crystal & space group & case & method & result \\
\hline
A15 Ta3Au & - & Mg_Au defect, 1 in 8 & DFT-r2SCAN & lattice constant a 5.218 Å; ⟨d⟩ from the doped site to its 12 NNs 2.872 Å; change in cell volume per atom 0.135 % \\
SrPb2Te3 & P-3m1, No. 164 & - & DFT-HSE06 & lattice constant a 4.655 Å; unit cell dimension c 11.43 Å \\
ordered W0.5Mo0.5C & Imm2, No. 44 & - & DFT-r2SCAN & lattice constant a 2.911 Å; cell length b 11.31 Å; unit cell dimension c 5.045 Å; density 12.15 g/cm^3; average nearest-neighbor distance 2.191 Å; minimum interatomic distance 2.187 Å \\
Hf3VS8 & P2/m, No. 10 & Ta_Hf defect (site 1 of 3), 1 in 6 & r2SCAN+D3(BJ) & lattice constant a 6.099 Å; cell length b 3.529 Å; unit cell dimension c 11.59 Å; ⟨d⟩ from the doped site to its 6 NNs 2.463 Å; change in cell volume per atom -1.935 % \\